Simulation summary

r2SCAN predicts that Cu2ZrSSeTe (P-1) has a unit-cell parameter a of 3.954 Å, a cell parameter along the b axis of 7.255 Å and a c lattice constant of 9.932 Å. PBEsol gives Mn2CoPtNi2Al2 (P-4m2) a unit-cell parameter a of 3.847 Å and a c lattice constant of 6.583 Å.